Simulation summary

compound & space group & functional & shear modulus (Hill average) [GPa] & Young's modulus (Hill average) [GPa] & elastic constant C11 [GPa] & elastic constant C12 [GPa] & elastic constant C13 [GPa] & elastic constant C33 [GPa] \\
\hline
CuAsN$_{2}$ & I$\bar{4}$2d, #122 & PET-OMAD-S (machine-learned potential) & 63.45 & 168.3 & 215.6 & 149.7 & 127.7 & 213.1 \\
BaCaPCl & R3m & PET-OMat-S+D3(BJ) (machine-learned potential) & 17.93 & 45.60 & 61.58 & 23.71 & 21.10 & 47.48 \\